Computed values

r2SCAN predicts that interstitial Cr at the perfect screw dislocation in Si (Fd-3m) (Burgers vector 1/2⟨110⟩, line along ⟨110⟩, core structure: glide set, reconstructed with a double period, one defect per 15.4 Å of line) has a distance between chromium and its closest atom in the bulk, charge +1 of 2.47 Å, a net charge on the chromium atom from Löwdin population analysis, for the bulk defect with total charge +1 of 0.72 e and a local magnetic moment of Cr in the bulk host, charge state +1 (Hirshfeld partitioning) of 3.52 μ_B.